PtNi6Cu [P4/mmm] was studied in vdW-DF-cx, where its D(E) averaged from about 0.2 eV below to about 0.2 eV above EF equals 1.428 states/eV per atom, its spin polarisation near the Fermi level equals -67.73 % and its highest spin moment of any atom equals 0.585 Bohr magnetons.

Within OFR2, rhombohedral Zr5W2 [R-3m] (remark: doubtful: the cells may differ in a second way, such as a distortion that only some of them made, so their differences needn't come from the stated change) is found to have a D(E) averaged from about 0.2 eV below to about 0.2 eV above EF of 1.232 states/eV per atom.